First-principles data

compound	space group	case	functional	remark	¹¹B Fermi contact term A_iso [MHz]	axial part b of the boron-11 hyperfine tensor (where A∥ = a + 2b) [MHz]
BN	F-43m	nickel replacing boron, charge 0, spin 3/2, about Td symmetry, nucleus: B with 4 N at 1.53 to 1.58 Å, 2.6 Å from the atom with the most spin, mean of 12 alike	HSE06 hybrid DFT	in a test radical the isotropic part was over 25% off the all-electron value	-1.16	1.11